Computed values

As measured, Al2O3 (phase not stated) has a mean surface energy of 0.905 J/m² (face).
Q: What does SevenNet-l3i5 (machine-learned potential) give for the Al2O3(11-20) surface in R-3, no. 148 (7.2 Å thick)?
A: The surface energy is 1.61 J/m².

Q: What does r²SCAN+rVV10 give for SnGeBi4Te8 in C2/m?
A: The mean spacing of the layers is 14.06 Å.

Q: What does PBE+D3(BJ) give for Al2AsIn3Sb4 in R3m, no. 160 (remark: doubtful)?
A: The density of states within about 0.2 eV of the Fermi level is 0.030 states/eV per atom.

Task: estimate the PBEsol result for La substituting for Sc (La_Sc) in BiO3Sc in R3c, no. 161 (1 in every 6 substituted) (remark: doubtful: two programs disagree under PBEsol).
Answer: substitution energy 1.20 eV

Task: estimate the r2SCAN result for the (0001) surface of C40 VSi2 in P6422 (10.6 Å film).
Answer: net moment 0.25 μB per atom

Q: What does PET-OMat-S (machine-learned potential) give for NbW2 in I4/mmm, no. 139?
A: The energy of formation is -0.05 eV per atom.

Task: estimate the PET-OMat-S (machine-learned potential) result for Ge substituting for P in AlP in Imm2 (under +0.8% of biaxial strain in the (110) plane, 1 in 16).
Answer: substitution energy 2.22 eV

Q: What does PBE give for Cd2Hg3Mg2Te8Zn in Cm, no. 8?
A: The energy of formation is -0.44 eV per atom.

Q: What does PBE+rVV10L give for Ge2BiSbTe4Se in Cm (remark: doubtful: it includes the strain energy of another functional's geometry)?
A: The energy of mixing from Ge2BiSbTe5 and Ge2BiSbSe5 in the Cm structure is 0.781 meV/atom.

Q: What does PBEsol give for a film, in (001) orientation, of CHf (t ≈ 12 Å, outermost Hf atoms replaced with V) (remark: doubtful)?
A: The density of states within about 0.2 eV of the Fermi level is 0.255 states/eV per atom.

Q: What does PBE give for a film, in (110) orientation, of AlCo (t ≈ 8 Å, outermost Al atoms replaced with Ga)?
A: The work function is 4.64 eV.

Task: estimate the PBEsol result for C substituting for N (C_N) (next to 1 Al and 3 Ga) in AlGa3N2P2 in P3m1, no. 156 (1 in every 8 substituted).
Answer: density of states within about 0.4 eV of the Fermi level 0.101 states/eV per atom

Task: estimate the LDA result for a neutral Si vacancy (V_Si) (site 3 of 6) in Ge5Si6Sn in P1, no. 1 (24-atom supercell, referenced to the pure elements) (remark: doubtful).
Answer: defect formation energy 1.90 eV

Q: What does PBEsol give for the Pb2SSe(110) surface in P4mm, no. 99 (12.3 Å thick)?
A: The mean distance to the nearest neighbour is 2.783 Å, the distance between the film's outermost nuclei is 8.952 Å and the shortest distance between two atoms is 2.705 Å.

Task: estimate the PBE result for a neutral N vacancy (V_N) (site 2 of 2) in N4OSSi4 in Cm, no. 8 (periodic cell with 30 atoms) (remark: doubtful).
Answer: net spin moment of the cell 0.999 μB

Task: estimate the rSCAN result for Si3C in C2/m.
Answer: density of states within about 0.4 eV of the Fermi level 0.102 states/eV per atom